r²SCAN+rVV10 gives CeSc₂I₆ (C2/m, monoclinic) an electron mass (along b) of 0.88 m_e, an electron mass (along [101]) of 4.5 m_e and an electron mass (at 14° from [10−1]) of 6.8 m_e.
DFT-HSE06 predicts that RbPuTe₄ (P4/nbm, tetragonal) has a calculated least direct gap of 1.19 eV.